DFT results

| Formula | System | Method | Remark | Shortest bond length C-O [Å] | Longest bond length C-O [Å] | Bond length C-C [Å] | Height above the adsorbate-free surface's top heavy atom [Å] |
|---|---|---|---|---|---|---|---|
| α-cristobalite SiO2(101) surface with 2.4 OSi(CH3)3 and 2.4 OH groups per nm² | C atom (in a molecule with no bond to the surface; bonded to 2 O and C) of intact adsorbed CF3COOH, coverage 0.61 per nm² | r2SCAN+rVV10 | one of several forms of this termination; at best metastable, as a reacted form is lower | 1.21 | 1.31 | 1.55 | -0.8 |